First-principles data

| Formula | Symmetry | Case | Functional | Result |
|---|---|---|---|---|
| ZrYBa₂O₆ | C2/m, no. 12 | -2.4% biaxial strain in the (001) plane | optB86b-vdW | density of states within about 0.2 eV of the Fermi level 1.020 states/eV per atom |
| ZnPbMgSe₃ | P3m1, no. 156 | - | WC | computed smallest direct gap 1.355 eV |
| Ba₂C | P4/nmm, no. 129 | - | r2SCAN | density of states within about 0.2 eV of the Fermi level 1.334 states/eV per atom |
| Hf3RuZn2 | P4/mmm | - | LDA | volume 16.5 Å³/atom |
| Ba2ZnSi | R3m | - | r2SCAN+SOC | computed band gap 0.00 eV |
| ordered Ga₀.₄Al₀.₆N | R3m, no. 160 | - | r2SCAN | mean electron mass 0.25 m_e |
| dolomite-type BaB₂SnO₆ | - | -0.5% biaxial strain in the (0001) plane | r2SCAN | energy relative to the unstrained cell 0.389 meV/atom; mean in-plane stress, positive in tension -0.993 GPa |
| AlCa₃AsO₃ | P6₃/mmc, no. 194 | - | PBEsol | lowest optical phonon at the zone centre (negative if imaginary) -199.2 cm⁻¹ |